Compound	Space group	Functional	E_form [eV per atom]
BiZn₂O₂(PO₄)	Pnma	r2SCAN	-1.90
AcOCl (actinium oxychloride)	P4/nmm	r2SCAN+rVV10	-3.59